Crystal; Symmetry; Case; Functional; Remark; Result
ordered RbKCdSn0.5Si0.5; Amm2; -; HSE06; doubtful: it includes the strain energy of another functional's geometry; ΔH_mix relative to RbKCdSn (Amm2) and RbKCdSi (Amm2) 0.969 meV/atom
intermetallic VPtGa; I4mm; neutral antisite Pt on the Ga sublattice, 27-atom cell; HSE06; -; electronic density of states near the Fermi level (within about 0.4 eV) 0.297 states/eV per atom
intermetallic Ru2Rh3Pt4; C2/m; -; PBEsol; -; ΔHf 0.0 eV atom⁻¹
tetragonal antiperovskite ClHLi2O; -; neutral H-site vacancy, 40-atom cell, from the pure elements; HSE06+D3(BJ); doubtful: it includes the strain energy of another functional's geometry; E_form 2.9 eV
LiRuPb2O6 (lithium ruthenium lead oxide); P2_1/c; S on the O site (site 3 of 3), 1 in 24; HSE06; doubtful: it includes the strain energy of another functional's geometry; substitution energy 1.8 eV
MgPb3S2Se2; R3m; (11-20) surface, 8.2 Å film; HSE06; -; computed energy gap 2.2 eV
Ca2MnBr6 (calcium manganese bromide); -; ultrathin sheet; LDA; -; EA 4.6 eV
Ti2Ge (titanium germanide); P6_3/mmc; -; PET-MAD-S 1.6 (machine-learned potential); -; mean atomic volume 16 Å3/atom
ordered AgInSe1.25S0.75; P1; -; PBEsol; -; ΔH_mix relative to AgInS2 (Pna21) and AgInSe2 (Pna21) 1.659 meV/atom
ordered Cs0.5Rb0.5Mg2Hg2As3; Fmmm; -; PET-MAD-S 1.6 (machine-learned potential); -; incompressibility 29 GPa
FeRhCoGa; F-43m; (110) surface, 8.2 Å film; PBEsol; -; workfunction 4.8 eV
ordered Sn0.5Ge0.5Se; P2_1/m; ultrathin sheet, 2 layers; HSE06; -; EA 3.4 eV
intermetallic Ta3W; P4/mmm; neutral Ta-site vacancy (next to 4 Ta and 4 W), 32-atom cell, W-rich; r2SCAN+SOC; doubtful: it includes the strain energy of another functional's geometry; E_form 3.8 eV
ilmenite-type O3SiZn; -; Ge on the Zn site, 1 in 8; PBEsol; -; substitution energy 2.1 eV
LaAu5Ga2Sn; P4/mmm; -; HISS; -; electronic density of states near the Fermi level (within about 0.4 eV) 0.324 states/eV per atom
Sc2BiSbTe6; -; Br substituting for Te (site 1 of 6) in a sheet, 1 in 12; PBEsol; doubtful: the moment doesn't fit the electron count, so bands are partly filled on this k-mesh; "net spin magnetic moment per cell 0.724 μB; largest on-site spin moment 0.091 μB"